zinc-blende carborundum, -1.2% [110] uniaxial strain by DFT-PBE → average electron effective mass 0.29 m₀ [experimental value: unstrained SiC (zincblende, F-43m): electron mass 0.31 m_e]
orthorhombic NbB (niobium monoboride) in Cmcm, orthorhombic, using the WB cell parameters by DFT-PBEsol → mean NN distance 2.081 angstrom, ⟨d⟩ from the Nb site to its 7 NNs 2.353 angstrom
tetragonal GaAlN2 in P4/mmm, tetragonal by DFT-PBEsol → compression modulus 248 GPa
tetragonal TaAl in P4/mmm, tetragonal by DFT-PBEsol → near-Fermi-level density of states (DOS, window half-width ≈ 0.4 eV) 0.429 states/eV per atom, isotropically averaged Drude plasma energy 5.364 eV, unscreened plasma energy in the basal plane 4.718 eV, c-axis Drude plasma frequency 6.465 eV, ρ_0λ averaged over transport directions 12.96 10⁻¹⁶ Ω m², basal-plane ρλ 15.94 10⁻¹⁶ Ω m²